| formula | space group | case | method | remark | result |
|---|---|---|---|---|---|
| In-Ga-O in the amorphous phase (In:Ga at. ratio 2:1) | - | O atom (bonded to 3 In and 1 Ga at 1.85 to 2.36 Å) (the higher in coupling of 2 such), non-defective cell, melt-quench realization 3 | HSE06 on r2SCAN geometries | such values missed their lab check; a learned potential made the glass; the sign means little, as η is near 1 | quadrupole coupling C_Q of ¹⁷O 1.78 MHz |
| bulk GaN (P63mc) in which hafnium occupies 2.78% of the gallium positions (impurity density 1.2×10²¹ cm⁻³) | - | without spin-orbit coupling, periodic arrangement of neutral dopant atoms, undoped bulk r2SCAN cell dimensions | HSE06 on r2SCAN geometries | not checked against measurements | mean energy of the Hf d level in the conduction band (above the valence band edge) 5.53 eV; bottom of the Hf d level in the conduction band (above the valence band edge) 5.25 eV; top of the Hf d level in the conduction band (above the valence band edge) 5.84 eV; filling of the Hf d level in the conduction band 0.0 %; share on Hf of the Hf d level in the conduction band 51 % |
| HBr* → Br* + H* on Br-precovered Mo(321) (7.2 Br atoms/nm²) | - | surface cell area 1.11 nm² | r2SCAN+rVV10//rev-vdW-DF2 | the same calculation in rev-vdW-DF2 missed its lab check on clean surfaces' barriers; the saddle is mainly another motion than the bond's breaking | activation barrier from the adsorbed reactant 0.16 eV; reverse activation barrier from the separately adsorbed products 2.39 eV |
| reaction Al(C2H5)* → Al* + C2H5* on Al/Cu-terminated η2-CuAl(001) (axes b < c < a) | - | - | optB88-vdW//rev-vdW-DF2 | this method puts whole depositions too far uphill | reaction energy (each species adsorbed separately) -0.24 eV |
| amorphous In-Ga oxide (In:Ga = 3:1) | - | O atom (bonded to 2 In and 2 Ga; 2.44 Å from the defect) at an O vacancy holding one H (charge +1; as H on metal; the missing O was bonded to 3 In and 1 Ga; nearest metals Ga at 2.0 Å, In at 2.1 Å, In at 2.2 Å, In at 2.4 Å and In at 3.6 Å) | LAK on r2SCAN geometries | such values missed their lab check; a learned potential made the glass; the sign means little, as η is near 1 | quadrupole coupling C_Q of ¹⁷O 3.00 MHz |
| bare Ta(110) | - | surface Ta atom (bonded to H and 10 Ta, and to Si of the adsorbate; level with the adsorbate-free surface's top heavy atom) beside reacted SiH2I2 (split into SiH (on Ta), H (on Ta) and 2 × I (on Ta)), coverage 0.81 per nm² | r2SCAN on r2SCAN+rVV10 geometries | other products may be lower | Bader charge of Ta (ground state) 0.22 e; Bader charge of Ta (with the core hole, counting its charge) -0.55 e |
| TiAlN2 | I41/amd, No. 141 | iridium at the nitrogen position (IrN), alloy with an ordered atomic arrangement | optB86b-vdW on r2SCAN geometries | not checked against measurements | solution energy (against bulk Ir and N2) 8.72 eV |
| hydroxylated α-cristobalite SiO2(101) (single silanols, 4.9 OH/nm²) | - | reaction O-Zr(C5H5)(NMe2)2* + H2O2 → O-Zr(C5H5)(NMe2)(OOH)* + HNMe2 (co-reactant's ligand exchange; following O-H* + ZrCp(NMe2)3 → O-Zr(C5H5)(NMe2)2* + HNMe2; the grafted Zr is bonded to one O of the surface), 1.63 nm² supercell | r2SCAN+rVV10 | - | Zr-O distance at the transition state (a bond that the reaction forms) 2.40 Å; H-O distance at the transition state (a bond that the reaction forms) 1.58 Å; H-N distance at the transition state (a bond that the reaction forms) 1.43 Å; O-H distance at the transition state (a bond that the reaction breaks, shorter of two) 1.01 Å; O-H distance at the transition state (a bond that the reaction breaks, longer of two) 1.11 Å; Zr-N distance at the transition state (a bond that the reaction breaks) 2.19 Å |
| the gas-phase dissociative electron attachment e⁻ + W(O)Et4 → W(O)Et3 + C2H5⁻ | - | - | B2GP-PLYP-D3(BJ)//ωB97X-D3(BJ) | not checked against measurements | thermochemical threshold energy at 0 K 2.26 eV |
| β-Ga2O3 | C2/m, No. 12 | potassium at the gallium position (KGa), charge +2, spin 2, on the Ga site with 4 O at a mean 1.84 Å, about C1 symmetry, nucleus: O with 2 Ga at 1.85 to 1.87 Å and 1 K at 2.29 Å, 3.77 Å from the atom with the most spin | PBEsol on HSE06 geometries | a lower, rearranged state exists; the ground state is unsure | isotropic ¹⁷O hyperfine coupling a -11.0 MHz; axial ¹⁷O hyperfine coupling b (A∥ = a + 2b) -19.9 MHz; net spin on the atom (in its Voronoi cell) 0.594 electrons |
| fivefold-coordinated site on ScF3(100) | - | top Sc atom (originally bonded to 5 F) carrying 3 CH3COO (the surface has 3 F fewer), 1.62 nm² surface cell | r2SCAN+rVV10 | a state may be metastable; includes a rearrangement of the surface | Bader charge of the Sc atom 2.25 e; total Bader charge of the ligands -2.13 e; outward displacement of the Sc atom 0.12 Å; length of the Sc atom's shortest bond to the surface 2.00 Å; number of the Sc atom's remaining bonds to the surface 3 |
| pristine α-Al2O3(1-102) | - | ordered monolayer of the phosphonic acid C12H27O3P (R-PO(OH)2 → RPO3H* + H*, R = dodecyl, H* on a surface anion), coverage 4.11 molecules nm⁻², 1 per surface cell | optB88-vdW on rev-vdW-DF2 geometries | this kind of calculation missed its lab check; such changes were mostly too negative | change in work function on coating (the step in the vacuum level, with no band bending) -1.14 eV |
| amorphous In-Ga-Zn oxide (In:Ga:Zn = 10:1:1) | - | In atom (bonded to 5 O; to 6 O without the defect; 2.86 Å from the defect) at an O vacancy (charge 0; the missing O was bonded to 3 In and 1 Ga; nearest metals Ga at 1.7 Å, In at 1.9 Å, In at 2.4 Å, In at 2.9 Å and In at 3.5 Å) | HSE06 on r2SCAN geometries | such values missed their lab check, which had only other elements; a learned potential made the glass | quadrupole coupling C_Q of ¹¹⁵In 292 MHz |
| Ru(0001), with a quarter layer of O in hcp hollows (2×2) | - | recoil ejection of Ru from the surface, kick along the outward normal to Ru, 9 Ru-Ru bonds to the surface, 1.23 Å below the highest atom, 1.01 nm² cell at 0 K | r²SCAN | this method missed its lab check on differences between elements' cohesive energies | frozen-atom removal energy (to take neutral Ru far away with every atom frozen) 7.44 eV |
| SiH3Cl(ads) → SiH2Cl(ads) + H(ads) on WSi2(112) (tetragonal, Si termination, F precoverage 16.9 nm⁻²) | - | surface cell area 1.24 nm² | RPBE//rev-vdW-DF2 | the layer has a lower arrangement that the search missed; the barrier may be too high, as the path starts above the reactants' lowest state; the surface itself rearranges; the layer rearranges into a higher form than its reference, and a lower one may exist; may include a further rebuilding of the surface | energy of the transition state relative to the gas-phase reactant 3.38 eV |
| I-terminated Si(100)-(2×1) (one I per dimer atom) | - | etch step (*Si)2(*SiI)SiI + H2O(g) → (*Si)2(*SiI)Si(OH) + HI(g) (H2O replacing I), 1.18 nm² surface cell | r2SCAN+rVV10 | this method missed its lab check on barriers; a higher saddle may lie on the way; includes the strain of a crowded layer | activation barrier (from the adsorbed state) 0.93 eV; transition-state energy (relative to the separated reactants) 0.73 eV; reverse barrier (from the adsorbed products) 1.13 eV; overall barrier (largest rise from any state to a later one, desorption included) 0.93 eV |
| BiSbTe3 | P2/m | interstitial Au, an ordered alloy | r2SCAN+rVV10 | - | distance from the Au atom to its nearest neighbour, Te (charge +1) 2.61 Å |
| alpha-CaF2 | - | fluorine divacancy (VF–VF), ground-state configuration in each charge state | HSE06 | the supercell may bias an open shell's anisotropy; not checked against measurements | change in formation energy at a hydrostatic volume change of -1.5% (charge +1, Fermi level at the valence band top) 9 meV; change in formation energy at a hydrostatic volume change of +1.5% (charge +1, Fermi level at the valence band top) -14 meV; change in formation energy at -2% biaxial strain in the (001) plane in the most favourable orientation (charge +1, Fermi level at the valence band top) 54 meV; change in formation energy at +2% biaxial strain in the (001) plane in the most favourable orientation (charge +1, Fermi level at the valence band top) 56 meV; change in formation energy at -1% strain under uniaxial stress along [110] in the most favourable orientation (charge +1, Fermi level at the valence band top) 6 meV; change in formation energy at +1% strain under uniaxial stress along [110] in the most favourable orientation (charge +1, Fermi level at the valence band top) 6 meV |
| dissociation of RhCl(CO)* into RhCl* and CO* on the Rh(211) surface precovered with CO at 5.6 nm⁻² | - | surface cell area 1.07 nm² | harmonic transition-state theory on r2SCAN+rVV10//rev-vdW-DF2 | the same calculation in rev-vdW-DF2 missed its lab check on clean surfaces' barriers; the saddle has no imaginary mode on a rigid slab; the saddle is mainly another motion than the bond's breaking; the slab's lower magnetic state isn't used | log10 of the backward rate constant in s⁻¹ (300 °C, per site at unit coverages) 11.1 |
| monoclinic HfO2 | P21/c | La on Hf's site next to Zr on Hf's site, charge +1, spin 1, about C1 symmetry | PBEsol on HSE06 geometries | - | net spin on all the Hf atoms -0.03 electrons; net spin on all the La atoms 0.05 electrons; net spin on all the O atoms 2.00 electrons; net spin on all the Zr atoms -0.02 electrons |
| wurtzite GaN with Li on 4.17% of the cation sites and P on 4.17% of the cation sites | - | stress-free, one quasi-random Ga44Li2P2N48 cell, uniform polarization reversal through the layered hexagonal structure | LDA | not checked against measurements | switching barrier 449.4 meV per formula unit; energy of the reversed state relative to the start, with the dopants left in place 2.2 meV per formula unit; spontaneous polarization (half the charge switched along c) 137.9 μC/cm² |
| Ga-Zn-O in the amorphous phase (Ga:Zn at. ratio 1:2) | - | O atom (bonded to 1 Ga and 2 Zn at 1.80 to 1.94 Å), non-defective cell, melt-quench realization 7 | HSE06 on r2SCAN geometries | such values missed their lab check; a learned potential made the glass | quadrupole coupling C_Q of ¹⁷O -3.77 MHz |
| bare β-Si3N4(0001) | - | surface Si atom (bonded to 3 N, and to Cl of the adsorbate; 0.1 Å below the adsorbate-free surface's top heavy atom) beside the adsorbed product of the step SiCl3* → SiCl2* + Cl* (earlier: Si2Cl6 dissociates at its bond to SiCl3; SiCl3 = trichlorosilyl), coverage 0.67 per nm² | r2SCAN+rVV10 | the surface is metastable, as it has a lower form; the product may have lower forms | shortest bond length Si-N 1.61 Å; longest bond length Si-N 1.81 Å; bond length Si-Cl (to the adsorbate) 2.04 Å |
| hydroxylated wurtzite ZnO(0001), with 5.6 bridging OH per nm² | - | N atom (in C8H24N4Ta; bonded to 2 C and Ta, and to Zn of the surface) of the adsorbed product of the step O-H* + Ta(NMe2)5 → O-Ta(NMe2)4* + HNMe2, coverage 0.92 per nm² | PBEsol ΔSCF on r2SCAN+rVV10 geometries | not checked against measurements; the slab has an unscreened polarization field; the product may have lower forms | core-level N 1s binding-energy shift (relative to N bonded to 2 C and Ta in gaseous Ta(NMe2)5, a mean over 5 such atoms) -1.88 eV |